First-principles data

- the gas-phase reaction MoOCl4 + Si(CH3)(OSiH3)3 → Mo(OSi(OSiH3)3)(CH3)Cl4, second reactant: a molecular model of a methyl; surface modeled: a low-k organosilicate: ωB97X-D3(BJ) Hirshfeld charge on the Mo in the first reactant 0.82 e, Si-C distance (reacting bond in the second reactant) 1.84 Å, Si-C Mayer bond order (reacting bond in the second reactant) 1.22, Hirshfeld charge on the Si at the reaction site in the second reactant 0.57 e